Simulation summary

compound & symmetry & case & method & remark & E_f [eV] \\
\hline
ZnGa2SnN4 & I-4 & neutral Zn-on-Sn antisite, 40-atom cell, from the pure elements & N12 & doubtful: it includes the strain energy of another functional's geometry & 2.97 \\